| Formula | Symmetry | System | Functional | Remark | Result |
|---|---|---|---|---|---|
| alpha-GeSe | Pnma | Zr on Ge's site | DD-RSH-CAM | - | r_min(Zr–Se), charge state q = +2 2.75 Å; Zr off-site displacement, q = +2 0.74 Å; r_min(Zr–Se), charge state q = +1 2.69 Å; Zr off-site displacement, q = +1 0.50 Å; r_min(Zr–Se), charge state q = 0 2.68 Å; Zr off-site displacement, q = 0 0.52 Å |
| substitutional defect Zr_Mo in an unsupported 2H-MoSe2 sheet one monolayer thick | - | - | HSE | such sites, shapes and spins missed their lab check | separation between the Zr atom and its closest neighbour, Se, for q = +1 2.64 Å; net atomic charge of Zr from Bader analysis, charge state +1 1.84 e; separation between the Zr atom and its closest neighbour, Se, for q = 0 2.62 Å; net atomic charge of Zr from Bader analysis, charge state 0 1.82 e; net magnetic moment from spin at q = -1 1 μ_B; separation between the Zr atom and its closest neighbour, Se, for q = -1 2.60 Å |
| cristobalite-like germanium(IV) selenide | I-42d | zirconium-for-germanium substitution | DD-RSH-CAM | - | r_min(Zr–Se), charge state q = +2 2.55 Å; Zr off-site displacement, q = +2 1.88 Å; r_min(Zr–Se), charge state q = 0 2.52 Å; Zr off-site displacement, q = 0 0.02 Å; r_min(Zr–Se), charge state q = -2 2.57 Å; Zr off-site displacement, q = -2 0.44 Å |
| substitutional defect Zr_W in an unsupported 2H-WSe2 sheet one monolayer thick | - | - | HSE | such sites, shapes and spins missed their lab check | separation between the Zr atom and its closest neighbour, Se, for q = +1 2.64 Å; net atomic charge of Zr from Bader analysis, charge state +1 1.82 e; separation between the Zr atom and its closest neighbour, Se, for q = 0 2.62 Å; net atomic charge of Zr from Bader analysis, charge state 0 1.80 e; net magnetic moment from spin at q = -1 1 μ_B; separation between the Zr atom and its closest neighbour, Se, for q = -1 2.60 Å |
| monoclinic arsenic(III) selenide | - | zirconium-for-arsenic substitution, on the 4e site with 3 Se neighbours at a mean 2.42 Å | r2SCAN+rVV10 | this charge state isn't settled | r_min(Zr–Se), charge state q = +1 2.61 Å; Zr off-site displacement, q = +1 0.76 Å; r_min(Zr–Se), charge state q = 0 2.63 Å; Zr off-site displacement, q = 0 0.78 Å; r_min(Zr–Se), charge state q = -2 2.63 Å; Zr off-site displacement, q = -2 0.69 Å |